DFT results

compound & space group & case & theory & remark & result & experimental value \\
\hline
ordered In0.5Ga0.5Te & R3m, No. 160 & (01-12) facet & r2SCAN+rVV10 & may be polar & specific surface energy 0.31 J/m² & - \\
CuTe & R-3m, No. 166 & - & r2SCAN & - & density ρ 6.63 g/cc; E_compound − E_competing phases 77 meV per atom; cohesive energy 3.10 eV per atom; DOS(E_F) 0.63 per eV per atom & CuTe (Pmmn): cohesive energy 578 kJ/mol, or 3 eV per atom (heats of formation); CuTe (orthorhombic, Pmmn): density 7.09 g/cm³ (298 K) \\
Sc3SbSe2 & C2/c, No. 15 & - & r2SCAN & - & modulus of rigidity (G) 46 GPa; Young's modulus 116 GPa & - \\
SnO(SO4) & C2/c & - & HSE06 & - & atomic volume 13.3 Å³ per atom & - \\